compound & symmetry & method & p-type doping limit above the valence-band top [eV] & n-type doping limit below the conduction-band bottom [eV] \\
\hline
orthorhombic LiZn2AlO4 & Pmn2_1, no. 31 & the study of doping limits (r²SCAN+rVV10, against HSE06's band edges) & 1.54 & 0.27 \\
MgZnSiO4 & Imma & the study of doping limits (r²SCAN, against HSE06's band edges) & 0.38 & 1.04 \\
hexagonal Ga4Sb3As & P6_3mc, no. 186 & the study of doping limits (r²SCAN+rVV10, against HSE06's band edges) & -1.02 & -0.25 \\
KGaTe2 & I4/mcm & the study of doping limits (r²SCAN+rVV10, against HSE06's band edges) & -0.46 & -0.30 \\